DFT results

Calculations on the reaction TaCl* → Ta* + Cl* on Si-terminated TaSi2(10-12) precovered with 5.2 Cl per nm² (1.53 nm² cell) with r²SCAN+rVV10//rev-vdW-DF2 (remark: the same calculation in rev-vdW-DF2 missed its lab check on clean surfaces' barriers; the surface itself rearranges; the barrier may be too high, as the path starts above the reactants' lowest state; the saddle has no imaginary mode on a rigid slab; the layer rearranges into a higher form than its reference, and a lower one may exist; the barrier may be too low, as DFT didn't follow the whole path) yield a reverse reaction barrier with respect to separately adsorbed products of 1.94 eV.

Calculations on the reaction Si2H6* → 2 SiH3* on Co/Si-terminated CoSi(100) precovered with 0.6 iPr-dad per nm² (1.56 nm² cell, iPr-dad: 1,4-diisopropyl-1,4-diazabutadiene) with r²SCAN+rVV10//rev-vdW-DF2 (remark: the same calculation in rev-vdW-DF2 missed its lab check on clean surfaces' barriers; the energy of spin polarization is rev-vdW-DF2's; the slab's lower magnetic state isn't used) yield a reverse reaction barrier with respect to separately adsorbed products of 1.52 eV.

With rev-vdW-DF2, we obtain for Al(CH3)2Cl* → Al(CH3)2* + Cl* on C-precovered, Al-terminated Al3Ta(110) (8.6 C/nm²) (1.4 nm² cell) (remark: this method missed its lab check on clean surfaces' barriers; the surface itself rearranges; the layer rearranges into a higher form than its reference, and a lower one may exist; the layer rearranges into a lower form than its reference; the layer has a lower arrangement that the search missed; may include a further rebuilding of the surface; further bonds break past the saddle) a reverse reaction barrier with respect to separately adsorbed products of 1.11 eV.

With r²SCAN+rVV10//rev-vdW-DF2, we obtain for Si2H6* → SiH3SiH2* + H* on I-precovered, Si-terminated Mo3Si(110) (5.9 I/nm²) (1.35 nm² cell) (remark: the same calculation in rev-vdW-DF2 missed its lab check on clean surfaces' barriers; getting through the layer probably has a higher barrier) a reverse reaction barrier with respect to separately adsorbed products of 0.31 eV and an apparent activation barrier, referenced to the gas-phase reactant of 0.12 eV.